DFT results

| Formula | Case | Method | Remark | Result |
|---|---|---|---|---|
| amorphous Al2O3 with 7.2 OH per nm² | C atom (bonded to 3 H and Al; one of 2 alike) of intact adsorbed AlMe2(OiPr), coverage 0.90 per nm² | PBEsol ΔSCF on r²SCAN+rVV10 geometries | its lab check passed, but had no case like this; one small patch, and a learned potential made the glass; the surface is metastable, as it has a lower form; a bond of the surface opens | BE(C 1s) relative to E_vac of the surface prior to adsorption (single-line experimental calibration) 288.18 eV |
| clean Ir(111) | C atom (in CO; bonded to O, and to Ir of the surface) of reacted COS (split into CO (on Ir) and S (on Ir)), coverage 0.98 per nm² | PBEsol ΔSCF on r²SCAN+rVV10 geometries | its lab check passed, but had no case like this; other products may be lower | binding energy Eb of the carbon 1s level with respect to the Fermi energy after calibration to one experimental line 286.15 eV |
| (101)-oriented α-cristobalite SiO2 with surface concentrations of 2.4 × 10¹⁴ OSi(CH3)3/cm² and 2.4 × 10¹⁴ OH/cm² | C atom (bonded to 2 H, C and Al; C-C 1.53 Å, C-Al 1.98 Å) of intact adsorbed AlEt3, coverage 0.61 per nm² | PBEsol ΔSCF on r²SCAN+rVV10 geometries | its lab check passed, but had no case like this; one of several forms of this termination | BE(C 1s) relative to E_vac of the surface prior to adsorption (single-line experimental calibration) 287.98 eV |
| bare RuAl(110) | C atom (bonded to O and Cr, and to 2 Ru and Al of the surface; one of 4 alike) of intact adsorbed Cr(CO)6, coverage 1.00 per nm² | r²SCAN ΔSCF on r²SCAN+rVV10 geometries | its lab check passed, but had no case like this; at best metastable, as a reacted form is lower | binding energy Eb of the carbon 1s level with respect to the Fermi energy after calibration to one experimental line 285.24 eV |
| bare amorphous InGaZnO4 | C atom (bonded to F and 2 C, and to Ga of the surface) of intact adsorbed hexafluorobutadiene, coverage 0.86 per nm² | PBEsol ΔSCF on r²SCAN+rVV10 geometries | its lab check passed, but had no case like this; one small patch, and a learned potential made the glass; a bond of the surface opens | BE(C 1s) relative to E_vac of the surface prior to adsorption (single-line experimental calibration) 292.13 eV |
| Si0.5Ge0.5(100)-(2×1):H with one H per dimer atom | C atom (in C3H7O2; bonded to 3 H and C) of reacted EtCOOH (turned into C3H7O2 (with H from the slab, on Si)), coverage 0.82 per nm² | r²SCAN ΔSCF on r²SCAN+rVV10 geometries | one random arrangement of the alloy; other products may be lower | BE(C 1s) relative to E_vac of the surface prior to adsorption (single-line experimental calibration) 289.80 eV |
| gaseous hydroxytrimethylsilane (SiMe3(OH)) | C atom (bonded to 3 H and Si; one of 3 alike), isolated molecule | PBEsol ΔSCF on r²SCAN+rVV10 geometries | - | binding energy Eb of the carbon 1s level with respect to the vacuum level on a scale anchored to one measured peak 289.94 eV; C 1s binding energy shift relative to C bonded to 4 H in gas-phase CH4 -0.90 eV |
| gaseous tris(acetylacetonato)iridium (Ir(acac)3) | C atom (bonded to O and 2 C; one of 6 alike), isolated molecule | RPBE ΔSCF on r²SCAN+rVV10 geometries | its lab check passed, but lacked some of these elements | binding energy Eb of the carbon 1s level with respect to the vacuum level on a scale anchored to one measured peak 291.25 eV; C 1s binding energy shift relative to C bonded to 4 H in gas-phase CH4 0.41 eV |
| gaseous tris(acetylacetonato)indium (In(acac)3) | C atom (bonded to H and 2 C; one of 3 alike), isolated molecule | RPBE ΔSCF on r²SCAN+rVV10 geometries | its lab check passed, but lacked some of these elements | binding energy Eb of the carbon 1s level with respect to the vacuum level on a scale anchored to one measured peak 289.32 eV; C 1s binding energy shift relative to C bonded to 4 H in gas-phase CH4 -1.52 eV |
| gaseous 3-hexyne | C atom (bonded to 2 H and 2 C; one of 2 alike), isolated molecule | r²SCAN ΔSCF on r²SCAN+rVV10 geometries | - | binding energy Eb of the carbon 1s level with respect to the vacuum level on a scale anchored to one measured peak 291.28 eV; C 1s binding energy shift relative to C bonded to 4 H in gas-phase CH4 0.44 eV; C 1s XPS shift due to initial-state effects, relative to C with 4 bonded H neighbors in CH4 vapor 1.13 eV; final-state relaxation contribution to the C 1s chemical shift from carbon bonded to 4 hydrogen atoms in the free CH4 molecule -0.69 eV |
| clean Ru(0001) | C atom (in CH3; bonded to 3 H, and to 3 Ru of the surface) of reacted AlHMe2 (split into CH4Al (on Ru) and CH3 (on Ru)), coverage 0.99 per nm² | RPBE ΔSCF on r²SCAN+rVV10 geometries | its lab check passed, but had no case like this; other products may be lower | binding energy Eb of the carbon 1s level with respect to the Fermi energy after calibration to one experimental line 284.16 eV |
| clean W(110) | C atom (in C10H10Hf; bonded to H, 2 C and Hf; one of 7 alike) of reacted HfCp2Me2 (split into C10H10Hf (on W) and 2 × CH3 (on W)), coverage 0.88 per nm² | r²SCAN ΔSCF on r²SCAN+rVV10 geometries | its lab check passed, but had no case like this; other products may be lower | binding energy Eb of the carbon 1s level with respect to the Fermi energy after calibration to one experimental line 284.69 eV |